Task: estimate the r²SCAN+rVV10 result for CaNb₂O₆(010) covered by Si₂N₂O(110).
Answer: work of separation (WoS) 2.24 J/m², d_min (film–substrate) 1.64 Å and interface dipole (ID) 1.00 eV

Task: estimate the r²SCAN+rVV10 result for La₂TiO₅(100) covered by Mo₂B(001) (remark: this method failed a lab check: work of separation).
Answer: work of separation (WoS) 2.11 J/m²